{"compound": "monoclinic HfO2", "space_group": "P21/c", "system": "W on Hf's site next to interstitial H, charge -1, spin 1, about C1 symmetry, nucleus: O with 2 Hf at 2.04 to 2.06 Å and 1 W at 2.18 Å, 2.18 Å from the atom with the most spin", "method": "DD-PBE0 on HSE06 geometries", "¹⁷O isotropic hyperfine coupling constant [MHz]": -3.20, "axial component of the ¹⁷O hyperfine tensor, (A∥ − A_iso)/2 [MHz]": -1.38, "net spin within the atom's Voronoi cell [electrons]": 0.032}
{"compound": "alpha-Al2O3", "system": "interstitial Ir (Ir_i), charge 0, spin 1/2, about C1 symmetry, nucleus: O with 4 Al at 1.90 to 2.00 Å and 1 Ir at 2.48 Å, 2.48 Å from the atom with the most spin", "method": "r²SCAN on HSE06 geometries", "remark": "this charge is never the stable one; in a test radical the isotropic part was over 25% off the all-electron value", "¹⁷O isotropic hyperfine coupling constant [MHz]": -53.8, "axial component of the ¹⁷O hyperfine tensor, (A∥ − A_iso)/2 [MHz]": -8.57}